Simulation summary

Q: What does r2SCAN give for boron phosphide (space group F-43m) (pure shear stress on the (111) plane in the [11-2] direction)?
A: The energy increase ΔE relative to the unsheared crystal at 21% shear strain is 208.6 meV atom⁻¹, the energy increase ΔE relative to the unsheared crystal at 24.5% shear strain is 270.3 meV atom⁻¹, the energy increase ΔE relative to the unsheared crystal at 28% shear strain is 336.1 meV atom⁻¹, the energy increase ΔE relative to the unsheared crystal at 31.5% shear strain is 404.4 meV atom⁻¹, the energy increase ΔE relative to the unsheared crystal at 35% shear strain is 475.2 meV atom⁻¹ and the energy increase ΔE relative to the unsheared crystal at 38.5% shear strain is 547.5 meV atom⁻¹.

Q: What does ωB97M-V//ωB97X-D3(BJ) give for the reactant complex of the gas-phase oxygen transfer NbHCp2 + N2O → NbH(O)Cp2 + N2 (on the triplet surface) (remark: not checked against measurements)?
A: The ΔH_298 with respect to the isolated reactants is -39.0 kJ/mol.

Q: What does HSE06 on r2SCAN geometries give for a Ga atom (bonded to 3 O and 1 H; to 4 O without the defect; 1.71 Å from the defect) at an O vacancy holding two H (charge +2; as one H on metal and a hydroxyl; the missing O was bonded to 3 Ga; nearest metals Ga at 1.9 Å, Ga at 1.9 Å, Ga at 3.1 Å, Ga at 3.8 Å and Ga at 3.9 Å) in a-InGaO (In:Ga = 1:5) (remark: such values missed their lab check; a learned potential made the glass)?
A: The ⁷¹Ga quadrupole coupling C_Q (eQV_zz/h) is -22.1 MHz.

Q: What does optB86b-vdW give for a bilayer of PtSSe (S-Pt-Se from the bottom) on PtSe2 in AbC BaC stacking (sites lettered from the bottom, anions in capitals, strained to a common lattice) (remark: not checked against measurements)?
A: The E_v vs. top-surface vacuum level is -4.981 eV and the conduction band edge E_c relative to the vacuum level on the upper side is -4.429 eV.

Task: estimate the HSE06-D3(BJ)//r2SCAN+rVV10 result for the etch step (*N)SiF3 + HCl(g) → *NH + SiClF3(g) (HCl breaking the last Si-N back bond; once the site has reacted with 2 HF) on β-Si3N4(0001) with 6.0 OH and 6.0 NH per nm² (1.50 nm² cell) (remark: r2SCAN+rVV10 missed its lab check on barriers; a higher saddle may lie on the way; a proton is already shared or passed in the adsorbed state; other bonds change too; the reference surface relaxed to a lower form; the surface is metastable, as it has a lower form).
Answer: E_a (from the adsorbed state) 1.54 eV

Task: estimate the rev-vdW-DF2 result for an ordered monolayer of the alkyne C12H5F17 (R-C≡CH → RCC* + ½ H2, R = 1H,1H,2H,2H-perfluorodecyl) on bare Ta(110) (3.72 molecules per nm², 2 per cell) (remark: this kind of calculation missed its lab check; such tilts were far too large).
Answer: average inclination of the tails to the substrate normal 16 deg

Task: estimate the optB88-vdW//rev-vdW-DF2 result for an adlayer of CuCp on Al/Cu-terminated θ-CuAl2(101) (surface cell area 1.88 nm²) (remark: not checked against measurements; at best metastable in rev-vdW-DF2).
Answer: average formation energy per adsorbate with respect to solid Cu, CH4 gas and H2 gas, 1.6 adsorbates/nm² 5.21 eV, average formation energy per adsorbate with respect to solid Cu, CH4 gas and H2 gas, 2.1 adsorbates/nm² 5.23 eV and average formation energy per adsorbate with respect to solid Cu, CH4 gas and H2 gas, 3.7 adsorbates/nm² 5.42 eV

Task: estimate the PBEsol result for the band of the umbrella of CH3 bonded to Ga (one mode per cell) at the reacting site after the step GaMe3 → GaMe2* + Me* on bare (110)-oriented Mo (cell area 1.1 nm²) (remark: not checked against measurements; the product may have lower forms).
Answer: IR intensity per cell from the dynamic dipole normal to the surface 0.4 km/mol